Calculated properties

Nb4N3 (I4/mmm), Mo_i migration by RPBE on r²SCAN geometries (remark: not checked against measurements; a lower path may be missing) → migration energy for three-dimensional diffusion 2.54 eV, formation energy of the highest transition state for Mo migration, referenced to bulk Mo 9.39 eV